Ba2PtAu (Fm-3m, No. 225)
functional: DFT (r2SCAN)
density: 9.35 g/cm³
energy above competing phases: 43 meV/atom
cohesive energy: 4.09 eV/atom
states at Fermi level: 0.47 per eV per atom